{"formula": "YAlO3", "sg": "Pnma", "xc": "DFT (r2SCAN)", "B0 [GPa]": 210, "expt.": "bulk modulus 192 GPa"}
{"formula": "Ni4Sc3Si4", "sg": "Immm, #71", "xc": "r²SCAN+rVV10", "B0 [GPa]": 154}